When Fr₅HBr₄ in No. 87 is calculated with PET-MAD-S 1.6 (machine-learned potential), the bulk modulus B is 9 GPa.